Computed values

CoRb2F6 (Fm-3m, cubic) / HSE06 / largest atomic spin magnetic moment 0.998 μB
Ir4TaCa2Si3 (P-4m2, tetragonal) / rev-vdW-DF2 / mean atomic volume 18 Å³ per atom
Sn3La6O2 (I4/mmm, tetragonal) / PBEsol / mean atomic volume 28 Å³ per atom
CoIrOs4Si2 (P-4m2, tetragonal), using the Mo4IrCoSi2 cell parameters / PBEsol / N(E) within ~0.2 eV of EF 1.204 states/eV per atom / spin polarization P close to the Fermi level -18.19 % / largest atomic spin magnetic moment 1.283 μB / magnetocrystalline anisotropy K per atom (K > 0 for an easy axis) -0.289 meV/atom / volumetric magnetocrystalline anisotropy Kmc (positive for easy axis, negative for easy plane) -3.380 MJ/m³ / orbital moment of the most magnetic element 0.067 μB